Simulation summary

HSE gives La8Bi2AsP3Te2 [C2/m] a D(E) averaged from about 0.4 eV below to about 0.4 eV above EF of 0.281 states/eV per atom, a modulus of rigidity (Hill average) of 38.63 GPa, a Young's modulus E in the Hill approximation of 96.81 GPa, a formation energy referenced to the P2/m phases of La4BiAs2Te and La4BiP2Te of 0.668 meV per atom, a VRH Poisson's ratio of 0.253 and a longitudinal wave speed cL in a polycrystal of 4.249 km/s.

r²SCAN+rVV10 predicts that Sc5Co2In4 (100) [Pbam] (7.5 Å thick film) has a vacuum work function of 3.77 eV.

HISS gives a neutral Au-on-Pd antisite in Pd2Au5Zn [Pbam] (32-atom cell) a D(E) averaged from about 0.4 eV below to about 0.4 eV above EF of 0.200 states/eV per atom.

HISS predicts that YScInN3 (010) [Pmmn] (11.8 Å thick film) has an IP of 4.56 eV.

PET-OMat-S (machine-learned potential) predicts that Cl incorporated on the Se sublattice in InAlSe2 [I4/mcm] (1 in every 16 substituted) has a substitution energy E_sub of -0.60 eV.

r²SCAN gives Se incorporated on the Bi sublattice (site 2 of 2) in barium bismuthate (BaBiO3) [P-1] (1 in every 6 substituted) a D(E) averaged from about 0.4 eV below to about 0.4 eV above EF of 0.081 states/eV per atom.

GGA-PBEsol gives Fe4RuCo4Ni [Pm] a mean nearest-neighbour (NN) distance of iron for a coordination number of 8 of 2.429 Å and a mean nearest-neighbour (NN) distance of ruthenium for a coordination number of 8 of 2.547 Å.

r²SCAN gives Sn substituting for In (site 1 of 3) in Pt3In2 [P63/mmc] (1 in 16) a D(E) averaged from about 0.4 eV below to about 0.4 eV above EF of 0.210 states/eV per atom.

HSE predicts that ZnCd3Ge2Pb2As8 [C2] has a computed E_gap of 0.00 eV.

HSEsol gives MgScS2 [R-3m] a computed E_gap of 0.00 eV.

r²SCAN predicts that FePd3Cu (100) [Cmcm] (5.8 Å thick film) has a vacuum work function of 4.73 eV.

r²SCAN gives vanadium incorporated on the Cr sublattice (9-fold site) in Cr2As [P4/nmm] (1 in every 16 substituted) (remark: doubtful: the cells may be in different spin or electronic states, so their differences needn't come from the stated change) a D(E) averaged from about 0.4 eV below to about 0.4 eV above EF of 0.525 states/eV per atom, a spin polarisation in the vicinity of the Fermi level of 37.03 %, a net spin magnetic moment per cell of 23.4 Bohr magnetons and a highest spin magnetic moment among all atomic sites of 3.675 Bohr magnetons.

GGA-PBEsol gives Zr4NbNi5Sn5 [R3m] a D(E) averaged from about 0.4 eV below to about 0.4 eV above EF of 0.313 states/eV per atom.

GGA-PBEsol gives K incorporated on the Rb sublattice (4-fold site) in Rb2PdO2 [Cmc2_1] (1 in every 12 substituted) a substitution energy E_sub of -0.16 eV.

GGA-PBEsol predicts that a neutral Si-on-Au antisite in Pd2AuSi4 [R-3m] (28-atom cell, from the pure elements) has a formation energy E_f of 0.63 eV.

HSE predicts that Ca2CdSb2 (100) [Cmc2_1] (9.2 Å thick film) has a computed Eg (direct) of 1.111 eV.

HSE predicts that Ni incorporated on the Pt sublattice in RhPtAg [P4/nmm] (25% Ni doping) has a D(E) averaged from about 0.4 eV below to about 0.4 eV above EF of 0.618 states/eV per atom.

TASK gives GaAl4PAs4 (100) [Imm2] (8.0 Å thick film) an IP of 5.75 eV.

GGA-PBEsol predicts that Ca3Mg4Y2 (10-11) [P-3m1] (12.9 Å thick film) has a D(E) averaged from about 0.2 eV below to about 0.2 eV above EF of 1.175 states/eV per atom.

GGA-PBEsol predicts that NbFeCo4 [F-43m] has a D(E) averaged from about 0.4 eV below to about 0.4 eV above EF of 1.281 states/eV per atom, a spin polarisation in the vicinity of the Fermi level of -54.34 % and a highest spin magnetic moment among all atomic sites of 2.596 Bohr magnetons.

HISS gives Fr2AgAuCl6 (100) [I4/mmm] (14.5 Å thick film) a computed E_gap of 2.59 eV.

SevenNet-l3i5 (machine-learned potential) predicts that HfZr3Nb (010) [P-1] (7.0 Å thick film) has a surface energy γ of 0.82 J/m².

GGA-PBEsol predicts that Sr2Ni4MgZn5 [Cmmm] has a D(E) averaged from about 0.4 eV below to about 0.4 eV above EF of 0.511 states/eV per atom, a modulus of rigidity (Hill average) of 39.55 GPa, a Young's modulus E in the Hill approximation of 102.3 GPa, a largest normal-mode wavenumber at the simulation cell's Brillouin-zone center of 323.4 cm^-1, a formation energy referenced to the P6/mmm phases of SrNi2Zn3 and SrNi2Mg3 of -2.332 meV per atom and a VRH Poisson's ratio of 0.294.

GGA-PBEsol gives Ga incorporated on the Ni sublattice (next to 4 Ni, 4 Pd and 4 Pt) in FePtPd2Ni4 [Pmmm] (1 in every 16 substituted) (remark: doubtful) a net spin magnetic moment per cell of 24.68 Bohr magnetons.

LDA predicts that Zr2N2O [Immm] (+3% biaxial strain in the (100) plane, indexed on the ordered cell) has a computed largest Eg near the Fermi energy of 1.775 eV and a computed HOMO-LUMO energy gap ΔEHL of 1.775 eV.

r²SCAN+D3(BJ) predicts that In2Sb4TeSe7 [Pm] (remark: doubtful: it includes the strain energy of another functional's geometry) has a formation energy referenced to the R-3m phases of InSb2Te4 and InSb2Se4 of -4.240 meV per atom.

GGA-PBEsol predicts that W incorporated on the Nb sublattice in NbAu [Cmme] (1 in every 16 substituted) has a substitution energy E_sub of 0.65 eV.

r²SCAN predicts that P substituting for As (site 1 of 3) in Sr2AuCu3As4 [P-4m2] (1 in 16) has a unit-cell parameter a of 4.370 Å, a length of lattice vector c of 10.12 Å, an average bond length at the dopant site (4 nearest neighbors) of 2.393 Å and a relative variation of the volume per atom of -0.535 %.

LDA gives a two-dimensional (2D) nanosheet of Ca2CdI6 [C2/m] (3-layer-thick film) an IP of 6.78 eV.

HSE predicts that Y2SnN (10-10) [P6_3/mmc] (15.1 Å thick film) has a vacuum work function of 3.32 eV.

HSE gives the neutral O interstitial in Mo2Rh5Co [Amm2] (32-atom supercell) a D(E) averaged from about 0.4 eV below to about 0.4 eV above EF of 0.442 states/eV per atom, a spin polarisation in the vicinity of the Fermi level of 5.39 %, a net spin magnetic moment per cell of 10.18 Bohr magnetons and a highest spin magnetic moment among all atomic sites of 2.236 Bohr magnetons.

r²SCAN predicts that Sc2TeSe [R-3m] has a unit-cell parameter a of 4.001 Å, a length of lattice vector c of 19.78 Å, a theoretical density of 5.387 g/cm³, an average nearest-neighbor distance of 2.769 Å and a minimum nearest-neighbour distance of 2.693 Å.